Calculated properties

crystal	symmetry	case	functional	calculated minimum direct band gap [eV]
Na2MgSiSe4	I-42m, #121	cell parameters taken from Na2CdSiSe4	PBEsol+D4	2.147
Sc5GaN6	P2/m	-	r2SCAN0	2.304
Zn4Mg2Se4TeS	Cm, #8	-	HSE06	1.837
CsNa2RhCl6	R-3	on the lattice of CsAg2RhCl6	DD-RSH-CAM	6.792